Computed values

When Hf2SnSiO8 (Pm) is calculated with MACE-MPA-0+D3(BJ) (machine-learned potential) (remark: doubtful: the cell and its end members may not have kept one structure), the energy of mixing from HfSnO4 and HfSiO4 in the Pmn21 structure is 28.69 meV/atom.